First-principles data

According to PET-OMAD-S+D3(BJ) (machine-learned potential), Ag2Zn2AlGaS6 [P1, #1] has an atomic volume of 19.7 Å³/atom.
According to DFT (PBEsol), V9Re4 [R-3m, #166] has an atomic volume of 13.3 Å³/atom.
According to r2SCAN meta-GGA, La2Ni2Au [Cmmm, #65] ((001)-plane biaxial strain: -0.8%) has an atomic volume of 21.2 Å³/atom.
According to DFT (PBEsol), La2NiVO6 [R-3] (at 1.5 GPa) has an atomic volume of 11.4 Å³/atom.